Simulation summary

We ran hybrid DFT (HSE06) on rhombohedral ScBe3AlC3 (R3m) and found that its calculated band gap is 1.23 eV.

We ran r2SCAN+rVV10 on Mg2Ti(CN2)N2 (I-4m2) and found that its calculated band gap is 2.13 eV.

When cubic CaMg15Si8 (F-43m) is calculated with hybrid DFT (HSE06), the calculated band gap is 0.68 eV.

We ran r2SCAN+U+rVV10 on monoclinic CuIr2O6 (C2/m) and found that its calculated band gap is 0.22 eV.